Simulation summary

Compound, Space group, System, Method, Remark, Result, expt.
RhZn15Te16, "I-43m, no. 217", -, HSE06 hybrid DFT, -, calculated band gap 1.31 eV, -
K6MnSe4, P63mc, -, r2SCAN+rVV10, -, energy of formation -1.31 eV per atom, -
Ta2Zr, "P-3m1, no. 164", -, r2SCAN meta-GGA, -, calculated band gap 0.00 eV, -
MgSe, "P42/mnm, no. 136", -, HSE06 hybrid DFT, -, calculated least direct gap 3.63 eV; calculated band gap with spin-orbit coupling 3.56 eV, "MgSe (zinc blende, F-43m): band gap = 4.05 eV (300 K); MgSe (zincblende, F-43m): band gap = 4.0 eV"
OsMoB2, "Imm2, no. 44", -, DFT (PBEsol), -, density 12.11 g/cm³; energy above competing phases 161 meV/atom; states at Fermi level 0.35 per eV per atom, -
PbSrSeS, "P4/mmm, no. 123", -, "G0W0 from r2SCAN, before the exciton", -, "calculated band gap by G0W0, before the exciton 1.57 eV", -
Na2Mo2S3, P-1, neutral S vacancy, r2SCAN meta-GGA, -, change of the net moment by a vacancy 0.00 μB, -
Ac2Se3, "Pnma, no. 62", -, r2SCAN meta-GGA, -, volume 31.3 Å³ per atom, -
K12Hg2AsTe5, R-3m, neutral Te vacancy, r2SCAN+rVV10, -, change of the net moment by a vacancy 0.61 μB, -
ZrNb2Cl6, P-1, -, G0W0 from r2SCAN (with r2SCAN's spin-orbit coupling added), -, calculated least direct gap by G0W0 with spin-orbit coupling 1.96 eV; calculated excess of the least direct gap over the band gap by G0W0 with spin-orbit coupling 0.07 eV, -
Ir3ZrHf2Li3Si3, "P3m1, no. 156", (10-12)-oriented surface, r2SCAN meta-GGA, may be polar, surface energy 1.79 J/m², -
Y18O18C6N12Te2Se, "P-31m, no. 162", -, r2SCAN meta-GGA, -, volume 15.1 Å³ per atom, -
Pd25Ti5Te8, "I4/m, no. 87", -, DFT (PBEsol), -, bulk modulus 52 GPa, -
alpha-Ga2O3, "R-3c, no. 167", -, QSGW with the vertex, -, band gap by QSGW with the vertex 6.13 eV; least direct gap by QSGW with the vertex 6.41 eV, "band gap = 5.1 eV (α, corundum), smallest direct gap = 5.3 eV (α (corundum))"
Pt4HgTe3, "Cm, no. 8", -, r2SCAN meta-GGA, -, density 12.29 g/cm³; cohesive energy 4.00 eV/atom; states at Fermi level 0.401 per eV per atom, -
ZnSO4, Pnma, (011) surface, r2SCAN meta-GGA, -, surface energy 0.50 J/m², -